crystal & symmetry & method & remark & Cd$_2$HgSTe$_2$–Cd$_2$HgSeTe$_2$ mixing energy (Imm2 endmembers as reference) [meV/atom] \\
\hline
Cd4Hg2SeSTe4 & C2 & PBE0 & doubtful: it includes the strain energy of another functional's geometry & -0.249 \\